P at the Σ17 (530)[001] symmetric tilt grain boundary in bcc Mo, interstitial, 1.15 solute atoms per nm² by LAK + Landauer transport (remark: the same calculation in r2SCAN missed its lab check on pure metals' clean boundaries; may not be converged) -> solute-induced increase in specific grain boundary resistance -0.042 fΩ m², resistance–area product (RA) 0.895 fΩ m², ⟨R⟩, average electron reflection probability 50.8 %, Landauer–Büttiker conductance per unit area 0.5681 ×10¹⁵ S/m²
Si impurity in a Σ3 [1-10](112) symmetric tilt boundary of FCC Cu, solute in place of Cu, solute density per area 3.19 nm⁻² by r2SCAN + Landauer transport (remark: this method missed its lab check on pure metals' clean boundaries; may not be converged) -> solute-induced increase in specific grain boundary resistance 0.142 fΩ m², resistance–area product (RA) 0.247 fΩ m², ⟨R⟩, average electron reflection probability 21.8 %, Landauer–Büttiker conductance per unit area 0.8812 ×10¹⁵ S/m²